Simulation summary

At the r2SCAN level, Ir2Rh9Pt in P4/mmm, #123 shows a lattice parameter a of 3.817 Å and a unit-cell edge length c of 11.47 Å.